Simulation summary

2H-SiC ((11-20) plane strained biaxially by +1.5%, remaining dimensions unchanged) was studied in HSE06+BSE, where its refractive index at 589 nm including excitonic effects equals 2.754. Experiment gives unstrained SiC (2H, P63mc) a refractive index of 2.6686 (at 500 nm).

orthorhombic YLuCo4Ge4 (Cmmm) was studied in HSE06, where its speed of sound (longitudinal, polycrystalline) equals 5.647 km s⁻¹, its transverse elastic wave velocity in the polycrystal equals 3.348 km s⁻¹ and its elastic-constant Debye temperature T_D equals 445.7 K.